First-principles data

ScCu2O4 [C2/c], Mg substituting for Sc, 1 in 4 by HSE06 => net spin moment of the cell 3 μB, largest spin moment on one atom 0.691 μB
GaCu3Sr4 [Pmm2], Sn_Cu defect (site 2 of 3), substituted fraction x = 1/12 by PBEsol => substitution energy -1.30 eV
Hf8Sn [I4/mmm], (110) surface, 13.4 Å film by PBEsol => density of states within about 0.2 eV of the Fermi level 1.466 states/eV per atom
Ag13In2 [P-1], (100) surface, 9.9 Å film by r²SCAN => surface energy 1.02 J/m²